When magnesium tin tungsten oxide (Mg₄SnW₂O₁₂) (R-3, no. 148) is calculated with HSE06, the calculated band gap is 4.5 eV.